Calculated properties

Crystal; System; Functional; Remark; Net Co growth per cycle (100 °C) [atoms/nm²]; Net Si growth per cycle (100 °C) [atoms/nm²]
Co(tmeda)Cl₂/SiH₃CH₃ thermal ALD of CoSi₂ on Si-terminated CoSi₂(111); doses: 10 Pa for 2 s then 100 Pa for 10 s, with 5 s purges, tmeda: tetramethylethylenediamine; a mean-field microkinetic model on optB88-vdW//rev-vdW-DF2 (worse than guessing on published processes); "this model missed its lab check; growth from the precursor alone may be false; the precursor already loosens a ligand as it lands; the model has no sink for the precursor's carbon, so any that stays limits growth; some by-products' volatility is assumed; saturation is unsure, as dense layers rebuild the surface; no growth of CoSi2, with solid C favoured; that may be false, as this functional puts deposition too far uphill; not yet steady"; 0.00; 0.00